DFT results

orthorhombic AlN6Sc4Y [Pmmm] by HISS => calculated smallest direct gap 1.771 eV
orthorhombic BrI3Rb2Sn [Immm], on the lattice of Cs2SnBrI3 by evGW@r2SCAN => calculated smallest direct gap 2.297 eV
tetragonal CdK2O4Zr [I-4] by DD-r2SCANH => calculated smallest direct gap 6.348 eV
monoclinic ordered AlP0.5As0.5 [C2/m] by LDA => calculated smallest direct gap 0.448 eV